Y2CuGa (#123) was studied in GGA-PBEsol, where its second-order elastic constant C13 equals 56.87 GPa, its second-order elastic constant C33 equals 116.8 GPa, its second-order elastic constant C44 equals 45.18 GPa, its intraband plasma frequency ωp (isotropic average) equals 3.673 eV, its intraband plasma energy for polarisation parallel to the basal plane equals 3.586 eV and its c-axis Drude plasma frequency equals 3.840 eV.
Cd2Zn2SSe3 (#156) was studied in DFT-LDA, where its second-order elastic constant C13 equals 45.23 GPa, its second-order elastic constant C33 equals 121.4 GPa, its second-order elastic constant C44 equals 17.51 GPa, its polycrystalline Poisson's ratio ν (Hill average) equals 0.351, its polycrystalline longitudinal sound velocity equals 4.137 km/s and its isotropic aggregate VS equals 1.982 km/s.
Within GGA-PBEsol, Mo2PtNi (I4/mmm) is found to have a second-order elastic constant C13 of 201.2 GPa, a second-order elastic constant C33 of 450.5 GPa, a second-order elastic constant C44 of 159.4 GPa, an intraband plasma frequency ωp (isotropic average) of 5.897 eV, an intraband plasma energy for polarisation parallel to the basal plane of 6.146 eV and a c-axis Drude plasma frequency of 5.367 eV.
Within GGA-PBEsol, La3Ge (I4/mmm) is found to have a second-order elastic constant C13 of 26.51 GPa, a second-order elastic constant C33 of 71.98 GPa, a second-order elastic constant C44 of 23.59 GPa, an intraband plasma frequency ωp (isotropic average) of 5.014 eV, an intraband plasma energy for polarisation parallel to the basal plane of 5.145 eV and a ρ0λ averaged over transport directions of 9.865 10⁻¹⁶ Ω m².